DFT-r2SCAN predicts that Pt$_7$Mg (Fm$\bar{3}$m, #225) has a lowest optical-branch frequency at the BZ center (negative for an imaginary mode) of 87.64 cm-1, a λ$_e$-ph of 0.443 and an electron MFP at 300 K of 6.275 nm.